DFT results

| Compound | Space group | Case | Theory | Result |
|---|---|---|---|---|
| InAl₂NAs₂ | #44 | -2.25% biaxial strain in the (100) plane, other dimensions held | BLYP | E_strain 12.37 meV/atom; average of the two in-plane principal stresses (tension taken as positive) -4.371 GPa |
| Si₂CN₄ | #41 | +0.75% shear strain between [001] and [100] | r2SCAN+D3(BJ)-ATM | E_strain 0.205 meV/atom; shear stress τ 0.669 GPa |